{"compound": "(010) Al1 As6 Ga1 In4 surface", "space_group": "Cm, no. 8", "system": "6.3 Å film", "method": "DFT-PBEsol", "electron affinity (EA) [eV]": 4.51}
{"compound": "(001) trirutile-type MgTa2O6 surface", "system": "4.6 Å film", "method": "DFT-PBEsol", "electron affinity (EA) [eV]": 5.82}
{"compound": "(11-20) Cd2 Mg1 S2 Se1 surface", "space_group": "P3m1, no. 156", "system": "4.2 Å film", "method": "PBEsol+D3", "electron affinity (EA) [eV]": 3.49}
{"compound": "(001) La2 O6 S1 surface", "space_group": "C2/c, no. 15", "system": "4.0 Å film", "method": "DFT-PBEsol", "electron affinity (EA) [eV]": 1.14}